Simulation summary

r²SCAN gives SrAg10In2 (Fmmm, no. 69) a partial DOS of Sr 4d states at EF per eV and Sr atom of 0.41, a partial DOS of Ag 4d states at EF per eV and Ag atom of 0.038, a partial DOS of In 5s states at EF per eV and In atom of 0.093 and a partial DOS of In 5p states at EF per eV and In atom of 0.43.
r²SCAN gives Sc2HfZr4 (R3m, no. 160) a partial DOS of Sc 3d states at EF per eV and Sc atom of 0.99, a partial DOS of Hf 5d states at EF per eV and Hf atom of 0.48 and a partial DOS of Zr 4d states at EF per eV and Zr atom of 0.89.
r²SCAN gives Li2AgIn8 (P4/mmm, no. 123) a partial DOS of Ag 4d states at EF per eV and Ag atom of 0.071, a partial DOS of In 5s states at EF per eV and In atom of 0.13 and a partial DOS of In 5p states at EF per eV and In atom of 0.36.
r²SCAN gives Dy3Cu4Si4 (Immm, no. 71) a partial DOS of Dy 5d states at EF per eV and Dy atom of 0.32, a partial DOS of Cu 3d states at EF per eV and Cu atom of 0.084 and a partial DOS of Si 3p states at EF per eV and Si atom of 0.17.